According to r²SCAN, an O atom (neighbours Ga at 1.90 Å (which has 4 O), Ga at 1.98 Å (5 O), In at 2.20 Å (5 O), In at 2.23 Å (5 O); 2.24 Å from the defect) at an O vacancy (charge +2; the missing O was bonded to 3 In; nearest metals In at 1.9 Å, In at 2.3 Å, In at 2.3 Å, Ga at 3.0 Å and Ga at 3.5 Å) in melt-quenched amorphous InGaZnO4 (quench rate 3 K/ps) (remark: such values missed their lab check; a learned potential made the glass) has a C_Q(¹⁷O) of -2.19 MHz and an electric-field-gradient (EFG) asymmetry η of 0.28. According to r²SCAN, an O atom (bonded to 1 In, 1 Ga and 2 Zn; 3.47 Å from the defect) at an O vacancy (charge 0; the missing O was bonded to 2 In, 1 Ga and 1 Zn; nearest metals Zn at 1.8 Å, In at 1.8 Å, Ga at 2.3 Å, In at 2.6 Å and Zn at 3.3 Å) in amorphous multicomponent oxide with In, Ga and Zn cations in a mole ratio of 1:3:6 (remark: such values missed their lab check; a learned potential made the glass; it may ionize in a larger cell) has a C_Q(¹⁷O) of -2.39 MHz and an electric-field-gradient (EFG) asymmetry η of 0.59.